the gas-phase addition WO2Cl2 + BH3 → WH(O)(BH2O)Cl2 / ωB97X-D3(BJ) / Hirshfeld charge on W in the product: 0.73 e / Hirshfeld charge on B in the product: 0.24 e